Simulation summary

Calculations on Ca3S2Se [P-3m1] (-3.6% biaxial strain in the (10-10) plane, other dimensions held) with DFT-HSE06 yield a calculated band-gap energy of 2.89 eV.